{"formula": "GaCdCuS3", "sg": "Cm", "xc": "r²SCAN", "rms displacement along one axis at 0 K (Cu) [Å]": 0.054, "rms displacement along one axis at 0 K (Cd) [Å]": 0.045, "rms displacement along one axis at 0 K (Ga) [Å]": 0.044, "rms displacement along one axis at 0 K (S) [Å]": 0.051}
{"formula": "NbGaBa2O6", "sg": "Fm-3m", "case": "H interstitial, in the growth that favours it most", "xc": "r²SCAN with HSE06 band edges", "formation energy with Fermi level in mid gap [eV]": 0.92}
{"formula": "Ag(111) on a CaAl4O7(11-1) substrate", "xc": "r²SCAN+rVV10", "interface dipole [eV]": -1.00}
{"formula": "MoLiCl6", "sg": "P1", "xc": "r²SCAN+U+rVV10", "nearest neighbours (Mo–Cl) [Å]": 2.25, "nearest neighbours (Li–Cl) [Å]": 2.46}
{"formula": "Zn6FeMn", "sg": "P4/mmm", "xc": "r²SCAN + spin-orbit coupling", "orbital moments (spins along c, Mn) [μB]": 0.012, "orbital moments (spins along c, Fe) [μB]": 0.052, "orbital moments (spins along a, Mn) [μB]": 0.010, "orbital moments (spins along a, Fe) [μB]": 0.057}
{"formula": "HfTi3Fe2", "sg": "P4/mmm", "xc": "r²SCAN", "mean spins by Hirshfeld partitioning (Fe) [μB]": 1.35}
{"formula": "Ir(111) on top of LiTaO3(11−20) (lithium niobate structure)", "xc": "r²SCAN+rVV10 with HSE06 band edges", "electron barrier [eV]": 2.06}
{"formula": "Zn3Se2S", "sg": "Cc", "case": "Se interstitial", "xc": "r²SCAN with HSE06 band edges", "emission width at 300 K (electron capture at charge +1) [eV]": 0.30}
{"formula": "BaAlNbO5", "sg": "C2/c", "case": "W on Nb's site, in the growth that favours it most", "xc": "r²SCAN with HSE06 band edges", "formation energy with Fermi level in mid gap [eV]": -0.70}
{"formula": "melt-quenched amorphous In–Te (14 at.% In and 86 at.% Te)", "xc": "r²SCAN with HSE06's shift", "calculated Tauc gap [eV]": 0.760, "refractive index at 1550 nm": 4.240}
{"formula": "BiCr2TiO8", "sg": "Cmmm", "xc": "HSE", "calculated band gap [eV]": 0.70}
{"formula": "wolframite-type MoMgO4", "sg": "P2/c", "case": "Nb incorporated on the Mo sublattice, in the growth that favours it most", "xc": "r²SCAN with HSE06 band edges", "formation energy with Fermi level in mid gap [eV]": 1.00}
{"formula": "ZnRhCoMn", "sg": "F-43m", "xc": "r²SCAN + spin-orbit coupling", "orbital moments (spins along [1 −1 1], Mn) [μB]": 0.017, "orbital moments (spins along [1 −1 1], Rh) [μB]": -0.011, "orbital moments (spins along [110], Mn) [μB]": 0.019}
{"formula": "Cs2PtTeO6", "sg": "P-3m1", "case": "at 300 K", "xc": "r²SCAN", "lattice thermal conductivity [W/(m K)]": 9.7, "isotopically pure lattice thermal conductivity [W/(m K)]": 10, "lattice thermal conductivity in 100 nm grains [W/(m K)]": 7.0, "lattice thermal diffusivity [mm²/s]": 5.8, "heat capacity weighted anharmonic linewidth percent of frequency": 4.7}
{"formula": "NiPt", "sg": "I4/mmm", "xc": "r²SCAN", "colour CIELAB (C*)": 4}
{"formula": "Bi4GeTe7", "sg": "P-3m1", "case": "p-type carriers", "xc": "HSE06 + spin-orbit coupling", "Seebeck coefficient at 900 K (doping 1e+18 per cm³) [μV/K]": 14, "Seebeck coefficient at 900 K (doping 1e+19 per cm³) [μV/K]": 44}